Calculated properties

compound & space group & system & method & remark & result \\
\hline
ScInS$_{3}$ & Cc & phosphorus incorporated on the sulfur sublattice (next to 2 In and 1 Sc), 1-in-18 replacement & rVV10 & - & net μ$_{spin}$ per cell 1 μ_B; maximum local spin moment 0.438 μ_B \\
Rb2CuF5 & P4/mmm & neutral Rb vacancy, 32-atom cell & vdW-DF-cx & doubtful & net μ$_{spin}$ per cell 0.019 μ_B; maximum local spin moment 0.603 μ_B \\
HfSn$_{3}$S$_{5}$Se$_{3}$ & Pm & bismuth incorporated on the tin sublattice (site 2 of 3), 1-in-9 replacement & r²SCAN+D3(BJ) & doubtful & net μ$_{spin}$ per cell 0.500 μ_B; maximum local spin moment 0.057 μ_B \\
SrBi$_{2}$ZrO$_{6}$ & R3 & germanium incorporated on the bismuth sublattice (site 2 of 2), 1-in-8 replacement & r²SCAN+D3(BJ)-ATM & - & net μ$_{spin}$ per cell 1 μ_B; maximum local spin moment 0.142 μ_B \\
RbAg$_{2}$FeV$_{2}$O$_{8}$ & P-3 & neutral iron self-interstitial, supercell size: 42 atoms & r²SCAN & not the ground state & net μ$_{spin}$ per cell 17 μ_B; maximum local spin moment 3.835 μ_B \\
H$_{6}$AlO$_{4}$I & C2/c & sulfur incorporated on the iodine sublattice, 1-in-4 replacement & GGA-PBEsol & - & net μ$_{spin}$ per cell 1 μ_B; maximum local spin moment 0.536 μ_B \\
zinc-blende GaP & F-43m & Ru substituting for Ga, 1 in 27 & DD-r²SCANH & doubtful & net μ$_{spin}$ per cell 1 μ_B \\
CuGeO3 & - & neutral Ge vacancy in a sheet, 30-atom cell & r²SCAN+rVV10 & not the ground state & net μ$_{spin}$ per cell 2 μ_B; maximum local spin moment 0.669 μ_B \\
MoPO4 & Cmcm & Mn substituting for Mo, 1 in 8 & r²SCAN & not the ground state & net μ$_{spin}$ per cell 25 μ_B; maximum local spin moment 4.293 μ_B \\
Ca2CdO3 & P-3m1 & N substituting for O (next to 3 Ca and 3 Cd), 1 in 12 & AM05 & - & net μ$_{spin}$ per cell 1 μ_B; maximum local spin moment 0.535 μ_B \\
Sr2FeO3F & I4mm & Ru substituting for Fe, 1 in 4 & r²SCAN & - & net μ$_{spin}$ per cell 4 μ_B; maximum local spin moment 3.805 μ_B \\
CrTi$_{2}$ZrN$_{4}$ & P4/mmm & neutral zirconium monovacancy, supercell size: 32 atoms & HSE & doubtful & net μ$_{spin}$ per cell 12.13 μ_B \\
Cs$_{2}$NaVO$_{4}$ & P2$_{1}$/m & neutral copper interstitial, supercell size: 32 atoms & r²SCAN+D3(BJ)-ATM & - & net μ$_{spin}$ per cell 1 μ_B; maximum local spin moment 0.361 μ_B \\
Ti$_{2}$IrAl$_{3}$ & P6$_{3}$/mmc & silver incorporated on the iridium sublattice, 1-in-6 replacement & r²SCAN & doubtful & net μ$_{spin}$ per cell 14.92 μ_B \\
TiI2O7 & Cmc21 & neutral I interstitial, 40-atom cell & HSE & doubtful & net μ$_{spin}$ per cell 0.000 μ_B; maximum local spin moment 0.000 μ_B \\
aluminum orthoniobate & P2/c & neutral aluminum monovacancy, supercell size: 48 atoms & LDA & - & net μ$_{spin}$ per cell 3 μ_B; maximum local spin moment 0.402 μ_B \\
Cd$_{2}$HgSe$_{3}$ & P2$_{1}$ & neutral mercury monovacancy, supercell size: 24 atoms & r²SCAN+D3(BJ)-ATM & doubtful: the moment doesn't fit the electron count, so bands are partly filled on this k-mesh & net μ$_{spin}$ per cell 0.562 μ_B; maximum local spin moment 0.108 μ_B \\
Fe$_{2}$Si$_{3}$ & P-3m1 & neutral silicon monovacancy (6-fold site), supercell size: 30 atoms & r²SCAN & doubtful & net μ$_{spin}$ per cell 6.403 μ_B \\
InGa$_{6}$AlN$_{8}$ & F-43m & neutral nitrogen monovacancy (next to 1 Al and 3 Ga), supercell size: 32 atoms & RS-DDH & doubtful & net μ$_{spin}$ per cell 0.500 μ_B; maximum local spin moment 0.049 μ_B \\
MgSnN2 & Pna21 & V substituting for Sn, 1 in 8 & GGA-PBEsol & - & net μ$_{spin}$ per cell 0.925 μ_B; maximum local spin moment 0.515 μ_B \\
dimagnesium silicate & P-3m1 & iron incorporated on the silicon sublattice, 1-in-6 replacement & r²SCAN+SOC & - & net μ$_{spin}$ per cell 3.999 μ_B; maximum local spin moment 3.275 μ_B; highest atom-resolved orbital moment m$_{L}$ in absolute value 0.017 μ_B \\
SbVO4 & I41md & neutral O vacancy (next to 1 Sb and 2 V), 24-atom cell & r²SCAN & - & net μ$_{spin}$ per cell 8 μ_B; maximum local spin moment 1.632 μ_B \\
BaMg2Sb2 & C2/c & Se substituting for Sb, 1 in 16 & GAM & doubtful & net μ$_{spin}$ per cell 1 μ_B \\
α-trisilicon tetranitride & P31c & cadmium incorporated on the silicon sublattice (site 2 of 2), 1-in-12 replacement & GGA-PBEsol & doubtful: the moment doesn't fit the electron count, so bands are partly filled on this k-mesh & net μ$_{spin}$ per cell 1.401 μ_B; maximum local spin moment 0.282 μ_B \\
In$_{3}$Ga$_{4}$AlN$_{8}$ & R3m & neutral indium monovacancy (site 3 of 3), supercell size: 48 atoms & r²SCAN+D4 & - & net μ$_{spin}$ per cell 3 μ_B; maximum local spin moment 0.626 μ_B \\
copper(II) metasilicate & Pmma & vanadium incorporated on the copper sublattice, 12.5% V-doped & rVV10 & not the ground state & net μ$_{spin}$ per cell 7.96 μ_B; maximum local spin moment 1.547 μ_B \\
CrRh$_{6}$Sn & P4/mmm & neutral carbon interstitial, supercell size: 32 atoms & r²SCAN & doubtful & net μ$_{spin}$ per cell 5.414 μ_B \\
ferroelectric LiTaO3 & R3c & Se substituting for Li, 1 in 8 & r²SCAN & - & net μ$_{spin}$ per cell 1 μ_B; maximum local spin moment 0.407 μ_B \\
MgZn5S3Te3 & P3m1 & neutral Zn vacancy (site 1 of 5), 36-atom cell & vdW-DF-cx & doubtful & net μ$_{spin}$ per cell 0.244 μ_B; maximum local spin moment 0.063 μ_B \\
Ba$_{12}$Sr$_{3}$P$_{2}$Te$_{13}$ & Fmm2 & closely spaced dopants & r²SCAN & - & net μ$_{spin}$ per cell 2 μ_B \\
NbVO$_{5}$ & Pmn2$_{1}$ & molybdenum incorporated on the niobium sublattice, 25% Mo-doped & rMS-RPBEl & - & net μ$_{spin}$ per cell 1 μ_B; maximum local spin moment 0.913 μ_B \\
In$_{7}$FeP$_{8}$ & P-4m2 & dopants far apart & GGA-PBEsol & doubtful: the moment doesn't fit the electron count, so bands are partly filled on this k-mesh & net μ$_{spin}$ per cell 8.501 μ_B; maximum local spin moment 2.956 μ_B \\